formula; symmetry; case; method; mean atomic volume [Å3/atom]
intermetallic ScRhSnAl4; P4/mmm, no. 123; -; PBEsol; 18
C6H3F5O3Se; P-1, no. 2; pressurized to 0.5 GPa; r2SCAN+D3(BJ); 11